DFT results

Crystal, Case, Method, Remark, Result
OH-terminated amorphous SiO2 (4.1 OH nm⁻²), "etch step (*O)SiF3 + HCl(g) + NH3(g) → *OH + NH3(g) + SiClF3(g) (HCl breaking the last Si-O back bond, with NH3 as the proton's relay; once the site has reacted with 2 HF), reacting Si initially has nearest neighbors F at 1.56, 1.57 and 1.57 Å and O at 1.60 Å and loses its bond to the one at 1.60 Å, 1.45 nm² cell", r2SCAN+rVV10, "this method missed its lab check on barriers; a barrierless path may exist; a higher saddle may lie on the way; one patch of a glass that a learned potential made; one site of one small amorphous model; the saddle covers only a later part of the step; the surface is metastable, as it has a lower form", ΔE_TS vs. isolated reactants -0.51 eV
amorphous SiOCN containing 11 atomic percent hydrogen (modeled as Si40O40N18C10H14), "reaction Si-C + HBr → Si-Br + H-C of one molecule with one Si-C bond, for one representative 1.84 Å Si–C bond, attacked Si coordinated by 1 O and 3 C, leaving C by 2 H and 2 Si, at 105°, 109° and 114° to the breaking bond", rev-vdW-DF2 on r2SCAN+rVV10 geometries, "barely checked against measurements; the glass is a bond-switching model; probably about 0.2 eV too low, to judge by coupled cluster on molecules; the highest of 2 saddles; a higher saddle may lie on the way", transition-state energy relative to the gas-phase molecule and pristine glass 2.40 eV; reaction barrier measured from the molecule's most stable state beside the bond 3.00 eV